DFT results

With r2SCAN, we obtain for rhombohedral Pt<sub>3</sub>Cu<sub>4</sub>Be<sub>16</sub>Ge [R3m] a rigidity modulus of 130 GPa and a tensile modulus of 309 GPa. With r2SCAN, we obtain for Be3Ga2Si6O18 [C222] a cell volume per atom of 12.9 Å³/atom. Measurements on SiC (phase not stated) find a band gap of 3.0 eV (298 K). Calculations on orthorhombic silicon carbide [Pbam] with HISS yield a calculated bandgap energy E<sub>g</sub> from HISS of 3.83 eV and a calculated difference between the lowest direct and fundamental band gaps (E<sub>dir</sub> − E<sub>g</sub>) in HISS of 0.46 eV. With HSE06, we obtain for orthorhombic CrVSbO<sub>8</sub> [C222<sub>1</sub>] a calculated energy gap of 2.37 eV. With r2SCAN, we obtain for the (110) surface plane of inverse perovskite Ba3PbN a specific surface energy of 0.41 J/m². Calculations on monoclinic nickel molybdate [P2/c] with r²SCAN+U+rVV10 yield a rigidity modulus of 46 GPa and a tensile modulus of 112 GPa. Calculations on orthorhombic AgGaAl<sub>2</sub>P<sub>2</sub>S<sub>2</sub> [Pmc2<sub>1</sub>] (carriers: holes) with HSE06 with spin-orbit coupling where it matters, averaged at 300 K, over all directions yield a ⟨m<sub>h</sub>*⟩ (HSE06) of 0.59 m0. With a learned potential, on slabs that it relaxed and DFT didn't, we obtain for rhombohedral Y<sub>3</sub>O<sub>4</sub>F [R-3m] an average surface energy of the equilibrium crystal shape from slabs relaxed with a machine-learned potential rather than DFT of 0.81 J/m², a Wulff area fraction of the main facet family from slabs relaxed with a machine-learning potential but not with DFT of 52 %, an equilibrium crystal shape (ECS) flatness (slabs relaxed by ML potential, not DFT) of 2.11, an elongation of the Wulff polyhedron based on surface slabs relaxed by a machine-learned force field instead of DFT of 1 and a sphericity of the equilibrium crystal shape from slabs relaxed with a machine-learning potential rather than DFT of 0.77. Calculations on rhombohedral CaZrN<sub>2</sub> [R-3m] with r2SCAN yield a density of 4.98 g/cm³, an energy above the lowest-energy combination of other phases of -158 meV atom⁻¹ and a cohesive energy E<sub>c</sub> of 6.10 eV per atom. Calculations on tetragonal Mg<sub>9</sub>Zn<sub>8</sub>Mn<sub>8</sub>O<sub>25</sub> [I4/mmm] (ion: H, by: interstitial, directions: 3) with r²SCAN (on a learned potential's structures, which DFT didn't relax again where its forces were small, with any size correction from that potential's own relaxations) yield an E<sub>m</sub> (H_i, 3D) of 0.57 eV. With r2SCAN, we obtain for hollandite TiO2 [I4/m] a self-trapping energy E<sub>ST</sub> for electrons of 0.25 eV, an electron polaron level depth (E<sub>CBM</sub> − ε<sub>pol</sub>) of 0.91 eV and a depth of the self-trapped electron level on Ti of 0.91 eV. Calculations on tetragonal NdNi2Ge2 [I4/mmm, #139] with r2SCAN yield a rigidity modulus of 54 GPa and a tensile modulus of 142 GPa.